First-principles data

| Crystal | Space group | Case | Theory | Remark | Length of the most stretched Li–F bond at 21% shear strain [Å] | Length of the most stretched Li–F bond at 24.5% shear strain [Å] | Length of the most stretched Li–F bond at 28% shear strain [Å] | Length of the most stretched Li–F bond at 31.5% shear strain [Å] | Length of the most stretched Li–F bond at 35% shear strain [Å] | Length of the most stretched Li–F bond at 38.5% shear strain [Å] |
|---|---|---|---|---|---|---|---|---|---|---|
| FLi | #225 | in shear on (111) along [11-2], other stresses relaxed | DFT (r2SCAN) | past the first instability in r2SCAN | 2.141 | 2.172 | 2.206 | 2.240 | 2.276 | 2.313 |